Calculated properties

At the r²SCAN level, Ru-99 Moessbauer spectrometry of AlRhRuSi (space group F-43m, cubic) shows a Ru isomer shift relative to Ru metal of -0.50 mm/s and a quadrupole coupling eQV_zz at the Ru site of 0.00 mm/s.
At the r²SCAN level, Ru-99 Moessbauer spectrometry of Ga3RhRu2 (space group Cmmm, orthorhombic) shows a Ru isomer shift relative to Ru metal of -0.62 mm/s, a quadrupole coupling eQV_zz at the Ru site of -0.17 mm/s, a V_zz at the Ru nucleus of -2.15 ×10²¹ V/m² and a η of the EFG at Ru of 0.10.
At the r²SCAN level, Ru-99 Moessbauer spectrometry of Cu2RuSc4 (space group R-3m, rhombohedral) shows a Ru isomer shift relative to Ru metal of 0.08 mm/s, a quadrupole coupling eQV_zz at the Ru site of 0.13 mm/s, a V_zz at the Ru nucleus of 1.69 ×10²¹ V/m² and a η of the EFG at Ru of 0.00.